First-principles data

With DFT (PBEsol), we obtain for ZnSiN2 [R3m, rhombohedral] a calculated band-gap energy of 0.61 eV.
Calculations on WS3 [P4/nmm] (at 6 GPa) with hybrid DFT (HSE06) yield a calculated band-gap energy of 0.00 eV.